ZnCd4Se5 (I-4)
functional: HSEsol
computed energy band gap: 1.46 eV

Mo2Si (I4/mcm), +1.8% shear strain between [100] and [001]
functional: r2SCAN+rVV10
computed energy band gap: 0.00 eV